crystal; symmetry; system; method; remark; result
N on Si's site near the interface of SiO2 on Si(001) (model 2); -; 3.1 Å on the silicon side of interface no. 1; TASK; "one site in one model; one charge is only metastable; the same calculation in HSE06 missed its lab check"; trap energy ET − EV for the +1/0 transition, referenced to the Si valence band -0.12 eV
wurtzite AlN; P63mc; Sb on N's site, charge -1, spin 1/2, about Cs symmetry, nucleus: Al with 4 N at 1.86 to 1.90 Å, 4.92 Å from the atom with the most spin, mean of 2 alike; hybrid DFT (HSE06); -; "N↑ − N↓ in the atom's Voronoi cell 0.011 electrons; s-orbital spin population in the atom's PAW sphere 0.004 electrons; atomic p spin population ρp (PAW sphere) 0.003 electrons; d-projected spin magnetization within the atom's PAW sphere 0.001 electrons"
clean InAs(001)-β2(2×4); -; "reaction Al(CH3)3(g) → Al(CH3)2* + CH3* (dissociative adsorption; Al(CH3)2 goes to the As atom and CH3 to the In atom) at a threefold atom at the trench's edge and the dimer atom that it bears (bare In and bare As), 2.96 nm² surface cell"; transition-state theory on HSE06-D3(BJ)//r2SCAN+rVV10; r2SCAN+rVV10 missed its lab check on barriers; log10 k_ads→TS (k in s⁻¹) at 400 °C 12.2
amorphous HfO2 with 6.7 OH per nm²; -; reaction O-H* + AlMe2Cl → O-AlMeCl* + CH4 (first ligand exchange), 1.19 nm² cell; r2SCAN+rVV10; "not checked against measurements; one patch of a glass that a learned potential made; other bonds change too"; "reaction energy from separated reactants to separated products -3.33 eV; relative energy of the adsorbed product state before desorption (separated reactants = 0) -3.55 eV; desorption energy of the gas-phase product 0.22 eV"
amorphous In-Ga oxide (In:Ga = 3:1); -; "In atom (bonded to 6 O; 3.15 Å from the defect) at interstitial H (charge +1; as a hydroxyl; nearest metals In at 2.4 Å, In at 2.4 Å, In at 2.8 Å, In at 2.9 Å and In at 2.9 Å)"; LAK on r2SCAN geometries; "such values missed their lab check, which had only other elements; a learned potential made the glass"; quadrupole coupling constant C_Q of ¹¹⁵In -278 MHz
amorphous In-Ga oxide (In:Ga = 2:1); -; "O atom (neighbours Ga at 1.97 Å (which has 4 O), In at 2.17 Å (5 O), In at 2.22 Å (6 O), In at 2.24 Å (5 O); 2.65 Å from the defect) at an O vacancy (charge 0; the missing O was bonded to 4 In; nearest metals In at 1.8 Å, In at 1.9 Å, In at 2.4 Å, In at 2.5 Å and Ga at 3.5 Å)"; HSE06 ΔSCF on r2SCAN geometries; "not checked against measurements; a learned potential made the glass"; O 1s XPS binding energy shift vs. the mean over O atoms in the defect-free film 0.71 eV
adsorbed cyclo[CH(SiI)CHCHCHCH] on Ni–Si-terminated NiSi(010) (lattice setting b < a < c); -; -; optB88-vdW//rev-vdW-DF2; the same calculation in rev-vdW-DF2 missed its lab check; formation energy referenced to gas-phase HI, SiH4, CH4 and H2 2.63 eV
HfZrO4 (hafnium zirconate); Pc; cobalt incorporated on the hafnium sublattice (CoHf), polar orthorhombic phase, Hf and Zr in alternate (001) planes, charge -3, spin 1, about C1 symmetry, nucleus: O with 2 Zr at 1.97 to 2.04 Å, 1 Co at 2.02 Å and 1 Hf at 2.88 Å, 2.02 Å from the atom with the most spin; DD-PBE0 on HSE06 geometries; the sign means little, as η is near 1; nuclear quadrupole coupling constant of ¹⁷O -1.64 MHz
(Nd, Al) co-substituted perovskite SrTiO3 (3 Nd on Sr sites and 3 Al on Ti sites per 8 formula units); -; SG P1, 1 SQS cell, unstressed; DD-PBE0 on r2SCAN+rVV10 geometries; "not checked against measurements; 4f levels left out"; theoretical VBM–CBM gap 3.65 eV
transition state of the gas-phase reaction MoO2(acac)2 + SiH3NHSiH3 → MoO2(N(SiH3)2)(acac) + Hacac; -; "singlet path; second reactant: a molecular model of an imide bridge; surface modeled: silicon nitride; Hacac: acetylacetone (enol), acac: acetylacetonate"; ωB97X-V; -; "r(H–O) for the bond being formed 1.17 angstrom; Mayer bond order of the incipient H···O bond 0.58"
an α-In2Se3-type monolayer of In2SSe2 (Se-In-S-In-Se from the bottom); -; uniform polarization reversal at fixed lattice; HSE06 on r2SCAN+rVV10 geometries; "not checked against measurements; not at this method's own saddle"; switching barrier 119.51 meV per 5-atom cell
silicon-rich a-SiN:H ([H] = 13 at.%, cell composition Si52N56H16); -; one Ar atom; transition-state theory on rev-vdW-DF2 on r2SCAN+rVV10 geometries; "not checked against measurements; the glass is a bond-switching model; uncertain by an order of magnitude or more; a real film may be far more permeable"; "log10 of the permeability coefficient in mol/(m·s·Pa) at infinite dilution and 25 °C, median over 5 simulation cells -104.5; log10 of the permeability coefficient in mol/(m·s·Pa) at infinite dilution and 200 °C, median over 5 simulation cells -71.1; log10 of the permeability coefficient in mol/(m·s·Pa) at infinite dilution and 400 °C, median over 5 simulation cells -54.2"
As on Se's site in free-standing monolayer GaSe; -; -; rev-vdW-DF2; -; thermodynamically stable charge state with the Fermi level at mid-gap -1 e
SiH2I on Si-terminated NbSi2(10-12) with 3.9 preadsorbed N(CH3)2 per nm²; -; surface cell area 1.53 nm²; RPBE//rev-vdW-DF2; "the same calculation in rev-vdW-DF2 missed its lab check on clean surfaces; the layer rearranges into a higher form than its reference, and a lower one may exist; a bond is so stretched that an adsorbate may be little more than its pieces"; change in adsorption energy relative to the clean surface (positive = weaker binding) 1.07 eV
Zr at the (11-22)[1-100] symmetric tilt grain boundary in hcp Ru; -; one solute atom per 0.95 nm²; RPBE; the same calculation in r2SCAN missed its lab check; segregation energy at the most stable site, relative to a substitutional site in bulk Ru (negative = favorable segregation) -0.55 eV
gaseous Te(SiH3); -; name: (silyl)tellurium; binary-encounter-Bethe (BEB) theory on Hartree-Fock orbitals with an ωB97M-V threshold; this method missed its lab check; peak total electron-impact ionisation cross-section 9.86 Å²